Calculated properties

Within GLLB-SC, ordered Hf0.5Zr0.5O2 (Pmmn, #59) ((001)-plane biaxial strain: +1%) is found to have a me* of 1.14 mₑ.